Computed values

When a (112̄0)-oriented surface of Ti₆GaC (space group R3̄, no. 148) (7.7 Å thick layer) is calculated with HISS, the E_vac − EF is 3.43 eV. When a (1 0 0)-oriented surface of D0a TiCu₃ (8.5 Å thick layer) is calculated with DFT-HSE06, the E_vac − EF is 4.57 eV. We ran DFT (LDA) on the (11-20) surface of Sc2SnN (space group P63/mmc) (4.9 Å film) and found that its E_vac − EF is 3.14 eV. When a (112̄0)-oriented surface of ordered RhZn₂Ge₀.₅Si₀.₅ (space group P6̄m2, no. 187) (10.2 Å thick layer) is calculated with optB88-vdW, the E_vac − EF is 4.91 eV. When the (11-20) surface of Ni3C (space group P6322) (6.8 Å film) is calculated with DFT-r2SCAN, the E_vac − EF is 4.57 eV. We ran DFT-PBEsol on a (112̄0)-oriented surface of Rb₄PtAs₂ (space group R3̄m, no. 166) (14.5 Å thick layer) and found that its E_vac − EF is 2.28 eV. We ran r²SCAN+SOC on a (1 0 1)-oriented surface of SrRhGa (space group P4/nmm, no. 129) (15.0 Å thick layer) and found that its E_vac − EF is 3.71 eV. When a (1 0 0)-oriented surface of PtNi₂ (space group C2/m, no. 12) (15.4 Å thick layer) is calculated with DFT-PBEsol, the E_vac − EF is 4.96 eV.